Simulation summary

Crystal	Symmetry	Functional	Cell volume per atom [A^3/atom]
LiCo2Pb6	P4/mbm	DFT (PBE)	24